Simulation summary

formula  system  functional  remark  result
O vacancy with added N near the amorphous HfO2/amorphous InGaZn4O7 interface  6.7 Å from interface 1 on the amorphous InGaZn4O7 side  HISS  one site in one model; includes a wider rearrangement of the stack; the same calculation in HSE06 missed its lab check  ε(+3/+2) − E_VBM, a-InGaZn4O7 1.73 eV; ε(+2/+1) − E_VBM, a-InGaZn4O7 2.18 eV; ε(+2/0) − E_VBM, a-InGaZn4O7 2.17 eV; ε(+1/-1) − E_VBM, a-InGaZn4O7 2.15 eV
an O vacancy with added 2 H near the interface of amorphous Al2O3 on amorphous InGaZn4O7  0.2 Å into the amorphous Al2O3 from interface 1  TASK  one site in one model; its depth differs with its charge; the same calculation in HSE06 missed its lab check  ε(+2/0) − E_VBM, a-InGaZn4O7 2.03 eV